First-principles data

Formula & Case & Method & Remark & ⁶⁷Zn NQCC (C_Q) [MHz] & EFG asymmetry parameter η \\
\hline
non-crystalline InGaZnO$_{4}$ formed by cooling at 270 kelvin per picosecond & Zn atom (bonded to 5 O; 2.62 Å from the defect) at interstitial H (charge +1; as a hydroxyl; nearest metals Ga at 2.3 Å, In at 2.5 Å, Ga at 2.5 Å, Zn at 2.6 Å and Ga at 2.7 Å) & DFT-r2SCAN & such values missed their lab check; a learned potential made the glass & 20.5 & 0.83 \\
amorphous mixed oxide of indium, gallium and zinc in the atomic proportions 1:3:6 & Zn atom (neighbours O at 1.96, 2.03, 2.21 and 2.27 Å; H at 1.63 Å; nearest metal Ga at 3.06 Å; 1.63 Å from the defect) at interstitial H (charge -1; as H on metal; nearest metals Zn at 1.6 Å, Zn at 1.7 Å, Ga at 2.3 Å, Zn at 2.8 Å and In at 3.1 Å) & LAK on r2SCAN geometries & such values missed their lab check; a learned potential made the glass; usually not the lowest form at this charge & 15.6 & 0.74 \\